slab of Pca2_1 HfO2(001) in contact on both sides with the Si face of short-circuited MoSi2(001) electrodes, 8 cation planes thick, tetragonal MoSi2 strained to fit the film, abrupt single-domain model, polarization counted from cubic fluorite, polarized from bottom to top, with one O moved from the film's outermost layer into the electrode at the top interface, one per 52 Å², neutral cell | r²SCAN+rVV10 (remark: not checked against measurements) | Bader electron transfer ΔN (defect → bottom-electrode atoms): 0.12 | number of electrons accepted from the defect by the atoms of the top electrode itself, from Bader charge analysis: -1.17 | Bader partial charge of the migrated O: -1.57 e | insertion depth of the moved O relative to the first metal plane of the electrode: 2.09 angstrom
short-circuited Ru(0001)/HfO2(111)/Ru(0001) capacitor with a polar Pca2_1 film, 6 cation planes thick, hcp Ru strained to fit the film, abrupt single-domain model, polarization counted from cubic fluorite, polarized from bottom to top, with one O vacancy just under cation plane 2 from the bottom (by its place in the cubic fluorite), on a site that is fourfold in the bulk, one per 45 Å², neutral cell | r²SCAN+rVV10 (remark: not checked against measurements) | Bader electron transfer ΔN (defect → bottom-electrode atoms): 0.54 | number of electrons accepted from the defect by the atoms of the top electrode itself, from Bader charge analysis: 0.14